crystal & space group & system & method & remark & result \\
\hline
PbSi7 & P-43m & - & r²SCAN & - & elastic shear modulus 55 GPa; E-modulus 135 GPa \\
BaZn2O3 & Cmc21 & - & r²SCAN & - & average surface energy γ$_{avg}$ of the Wulff particle 0.85 J m-2; Wulff area fraction of the main facet family 32 %; ECS flatness 1.2; formation energy at a particle size of 5 nm -1.942 eV/atom \\
intermetallic NbGa$_{3}$ (112) & I4/mmm & - & r²SCAN & - & fluorine adsorption energy calculated with the r²SCAN functional -1.354 eV \\
double perovskite NaLa$_{2}$RuO$_{6}$ (11$\bar{3}$) & - & - & r²SCAN & - & surface energy γ 1.04 J m-2 \\
intermetallic SrCu$_{2}$Al$_{3}$ (0001) & P6/mmm & - & r²SCAN & on the SrCu2 side of (0001), O next to Cu and Sr, H to Cu & DFT-r2SCAN energy of side-by-side H$_{2}$O dissociation products -1.76 eV \\
Sc$_{5}$Sb$_{2}$Te & Pnma & - & r2SCAN+rVV10 & - & equilibrium crystal shape (ECS) elongation 1.08; ECS flatness 1.06; Wulff area fraction of the main facet family 34 %; average surface energy γ$_{avg}$ of the Wulff particle 1.144 J m-2; formation energy at a particle size of 5 nm -0.810 eV/atom; sphericity (Wulff construction) 0.95 \\
Mo3Al2Si4 & C2 & - & r²SCAN & - & elastic shear modulus 147 GPa; E-modulus 355 GPa \\
CaMnSe2 & R-3m & - & r2SCAN+rVV10 & - & crystal density 4.63 g cm⁻³; decomposition energy (negative if stable) 54 meV per atom; cohesion energy 4.35 eV/atom \\
1T-zirconium disulfide & - & - & r²SCAN & - & V/N 24.0 A^3/atom \\
orthorhombic lithium thiogallate & - & - & r2SCAN+rVV10 & - & heat of formation -1.19 eV/atom \\
manganese thiogallate (MnGa$_{2}$S$_{4}$) & I$\bar{4}$ & gap: HSE06, wavelength: 589, thickness: 500 & r2SCAN with independent particles and HSE06's gap & - & α(589 nm) 0.00 per μm; theoretical maximum solar cell efficiency for a film 500 nm thick 1.0 %; independent-particle electronic dielectric constant 5.23; Abbe number 17.9 \\
Na$_{3}$AuGe$_{4}$ (sodium gold germanide) & Pmmn & - & HSE06 & - & theoretical minimum vertical gap between the valence and conduction bands 0.51 eV \\